Calculated properties

alpha-Al$_{2}$O$_{3}$ (R-3c), nearest-neighbor Zn$_{Al}$–Zn$_{Al}$ pair, charge +1, spin 3/2, about C1 symmetry, nucleus: Zn with 6 O at 1.92 to 2.14 Å, part of the defect, 2.05 Å from the atom with the most spin / PBEsol on HSE06 geometries (remark: the ground state is unsure) / quadrupole coupling eQVzz/h of ⁶⁷Zn: 14.2 MHz / net spin on the atom (in its Voronoi cell): 0.182 electrons
decomposition of surface-bound RhF$_{6}$ to surface-bound RhF$_{5}$ and F on Si-terminated MnP-type RhSi(011) (b < a < c) bearing a Cl precoverage of 7.6 per nm², lateral cell area: 1.58 nm² / optB88-vdW//rev-vdW-DF2 (remark: the same calculation in rev-vdW-DF2 missed its lab check on clean surfaces' barriers; the layer rearranges into a higher form than its reference, and a lower one may exist) / energy of the transition state less that on the clean surface, both relative to the gas: 1.97 eV
aqueous species Rh(C$_{6}$H$_{5}$N$_{3}$)(H$_{2}$O)$_{5}$³⁺, octahedral, singlet, ligand bound by 1 ring N, protonated at ring N; ligand, in any protonation state: benzotriazole / ωB97M-V/SMD//B3LYP-D4 with no outer waters / intrinsic atomic orbital charge on Rh: 1.40 e / intrinsic atomic orbital charge on the benzotriazole ligand: 0.38 e / mean intrinsic atomic orbital charge per water ligand: 0.24 e / intrinsic atomic orbital charge on the most positive H: 0.457 e
non-crystalline In-Ga oxide of metal composition In:Ga = 1:2, In atom (bonded to 4 O; to 5 O without the defect; 2.68 Å from the defect) at interstitial H (charge -1; as H on metal; nearest metals Ga at 1.8 Å, In at 2.0 Å, In at 2.7 Å, Ga at 3.2 Å and In at 3.4 Å) / r²SCAN (remark: not checked against measurements; a learned potential made the glass; usually not the lowest form at this charge; without the cell's charged background, about 0.2 eV higher per unit of positive charge; with the core hole its sign may differ) / initial-state In 1s binding-energy shift (relative to its element's mean in the defect-free film): 0.28 eV / initial-state In 1s binding-energy shift (relative to the same atom without the defect): 0.01 eV
anatase TiO2 (I41/amd), vanadium (V, which isn't a vacancy) on Ti's site, net spin 0 μB at charge +1 and 1 μB at charge 0 / HSE06 (remark: the carrier changes its orbital on the way; from an extrapolated curve; such barriers missed their lab check, and real ones can be far lower) / classical capture barrier from the configuration-coordinate curves (electron capture at charge +1): 0.05 eV
one Br atom on a suspended h-BN monolayer with a six-atom vacancy formed by removing one ring / rev-vdW-DF2 on r²SCAN+rVV10 geometries (remark: barely checked against measurements) / binding energy (at its deepest site, against the free atom, positive if bound): 3.53 eV / energy relative to ½ Br2 (at its deepest site): -2.29 eV / energy relative to an adatom on the pristine sheet (at its deepest site): -2.94 eV
wurtzite AlN (P63mc), Be on Al's site next to Zr on Al's site, in its lowest form at each charge / HSE06 (remark: not checked against measurements) / change in formation energy at a hydrostatic volume change of -1.5% (charge -1, Fermi level at the valence band top): 103 meV / change in formation energy at a hydrostatic volume change of +1.5% (charge -1, Fermi level at the valence band top): -104 meV / change in formation energy at -2% biaxial strain in the (001) plane (charge -1, Fermi level at the valence band top): 549 meV / change in formation energy at +2% biaxial strain in the (001) plane (charge -1, Fermi level at the valence band top): -605 meV / change in formation energy at -1% strain under uniaxial stress along [100] in the most favourable orientation (charge -1, Fermi level at the valence band top): 76 meV / change in formation energy at +1% strain under uniaxial stress along [100] in the most favourable orientation (charge -1, Fermi level at the valence band top): -124 meV
non-crystalline In-Zn oxide of metal composition In:Zn = 1:5, O atom (neighbours Zn at 1.96 Å (which has 4 O), Zn at 2.00 Å (5 O), In at 2.16 Å (6 O), In at 2.18 Å (6 O)), quenched structure 1, no defects, broadening of 1 eV, energy axis shifted so the ZnO peak matches experiment / r²SCAN with a full core hole (remark: not checked against measurements; a learned potential made the glass) / peak cross-section of the O K-edge absorption (1st of 2 peaks): 0.81 Mb / peak cross-section of the O K-edge absorption (2nd of 2 peaks): 0.91 Mb
wurtzite ZnO (P63mc), Au on Zn's site, charge +1, Au relaxed off the site, no free-carrier scattering, 1e20 defects/cm³, averaged over directions / PBEsol (partly with r²SCAN force constants) + T-matrix and Boltzmann transport (remark: the same calculation in r2SCAN missed its lab check on dopants that give free carriers; the defect's scattering is probably a little low; sensitive to a small gap between the defect's levels) / lattice thermal conductivity at 200 K: 35.9 W/(m K) / lattice thermal conductivity at 400 K: 19.7 W/(m K) / lattice thermal conductivity at 600 K: 13.4 W/(m K)
α-cristobalite SiO$_{2}$ (101) with silanol number α$_{OH}$ = 4.9 nm⁻² (single silanols), N atom (in a molecule with no bond to the surface; bonded to 2 H and N; accepting an H bond from O) of intact adsorbed MeNHNH2, adsorbed at an areal density of 0.61/nm² / PBEsol ΔSCF on r²SCAN+rVV10 geometries (remark: its lab check passed, but had no case like this) / core-level N 1s binding energy (from the vacuum level of the adsorbate-free surface, calibrated to one measured line): 406.46 eV
heavily beryllium-doped BP (F-43m, 2.7×10²¹ dopant atoms/cm³ on 6.25% of the boron sites), periodic dopants in charge state q = 0, undoped lattice parameters from r2SCAN, w/o SOC / LAK on r²SCAN geometries (remark: the same calculation in HSE06 missed its lab check) / optical effective mass (undoped host with as many holes in rigid bands): 0.449 m_e / unscreened plasma energy (undoped host with as many holes in rigid bands): 2.87 eV
the aqueous oxidation of the Si-Si bond of SiH3-SiH3 (a cluster model of silicon) by H2O2 with H3O⁺, 3 further explicit waters, etchant at 1 mol/L, its parts already together, one-step oxidation / DLPNO-CCSD(T)/CBS//B3LYP-D4 plus ωB97M-V/SMD solvation (remark: this method missed its lab check; another saddle is lower in this method) / log10 of the Eyring rate per bond in s⁻¹ (25 °C, 1 mol/L of preassociated etchant): -11.0